* RbKCa2As2 (P4mm): rSCAN ΔE$_{f}$ -1.01 eV per atom
* Ti$_{2}$NiB$_{2}$ (P4/mbm): PBEsol ΔE$_{f}$ -0.79 eV per atom
* divanadium trioxide (V$_{2}$O$_{3}$) (Immm): PBEsol ΔE$_{f}$ -2.34 eV per atom [observed: V2O3 (Al2O3 type, R-3c): formation enthalpy -1238 kJ/mol]
* Zn$_{4}$GaGe (Pmmm): PBEsol ΔE$_{f}$ 0.10 eV per atom
* As$_{2}$SO$_{6}$ (C2/c): r2SCAN ΔE$_{f}$ -1.25 eV per atom [observed: As2SO6 (phase not stated): formation enthalpy -1194.3 kJ/mol, or -1.3754 eV/atom (298.15 K)]
* YPt$_{3}$B$_{2}$ (P6/mmm): AM05 (remark: doubtful: it includes the strain energy of another functional's geometry) ΔE$_{f}$ -0.59 eV per atom
* In$_{4}$AlN$_{2}$P$_{3}$ (R3m): PBEsol ΔE$_{f}$ -0.11 eV per atom
* ordered Mg$_{2}$Si$_{0.5}$Ge$_{0.5}$O$_{4}$ (I-4): r²SCAN+D3(BJ)-ATM ΔE$_{f}$ -2.78 eV per atom